{"formula": "pseudobrookite magnesium dititanate", "case": "arsenic substitutional on magnesium (As_Mg), substitution level 1/6", "xc": "HSE", "remark": "doubtful: a hybrid seldom loses a moment, so this one has probably kept a false state from its start", "computed largest gap near E_F [eV]": 2.899, "computed electronic gap between occupied and empty levels [eV]": 0.000, "net magnetic moment of the simulation cell (spin only) [Bohr magnetons]": 0.000, "largest local spin magnetic moment μ_spin [Bohr magnetons]": 0.000, "measured": "undoped MgTi2O5 (pseudobrookite, Cmcm): band gap = 3.4 eV"}
{"formula": "Sc3GaAl4N8", "sg": "Cm", "xc": "optB88-vdW", "computed largest gap near E_F [eV]": 3.100, "computed electronic gap between occupied and empty levels [eV]": 3.100}
{"formula": "CuPN2", "sg": "I-42d", "case": "Ni substituting for P, 1 in 8", "xc": "GGA-PBEsol", "remark": "doubtful: the moment doesn't fit the electron count, so bands are partly filled on this k-mesh", "computed largest gap near E_F [eV]": 1.508, "computed electronic gap between occupied and empty levels [eV]": 0.000}
{"formula": "GaAl6BN8", "sg": "F-43m", "case": "neutral Al vacancy, 32-atom cell", "xc": "mBEEF", "computed largest gap near E_F [eV]": 1.897, "computed electronic gap between occupied and empty levels [eV]": 0.000}
{"formula": "MgCdZn4O6", "sg": "Pm, No. 6", "case": "neutral missing oxygen atom (v_O) (site 5 of 6), 24 atoms per supercell", "xc": "r²SCAN", "computed largest gap near E_F [eV]": 1.553, "computed electronic gap between occupied and empty levels [eV]": 1.553}
{"formula": "Sc5Al3N8", "sg": "P2/m", "case": "Hg substituting for Al (site 1 of 2), 1 in 6", "xc": "HSE", "computed largest gap near E_F [eV]": 0.547, "computed electronic gap between occupied and empty levels [eV]": 0.000}
{"formula": "La5GaTe8", "sg": "I-4", "xc": "HSE", "computed largest gap near E_F [eV]": 1.361, "computed electronic gap between occupied and empty levels [eV]": 1.361}
{"formula": "selenium monosulfide", "sg": "P2_12_12_1, No. 19", "case": "chlorine substitutional on selenium (Cl_Se) (site 2 of 2), substitution level 1/16", "xc": "vdW-DF2", "computed largest gap near E_F [eV]": 0.725, "computed electronic gap between occupied and empty levels [eV]": 0.369}